Simulation summary

When Ba-alloyed SrTiO$_3$ perovskite with 7 Ba on the Sr sublattice per 8 formula units (one quasi-random structure, cell and atomic positions fully optimized) is calculated with HSE06 on r2SCAN+rVV10 geometries (remark: not checked against measurements), the E$_{form}$ from 0.125 perovskite-type SrTiO$_3$ and 0.875 perovskite-type BaTiO$_3$ is 12.7 meV per formula unit.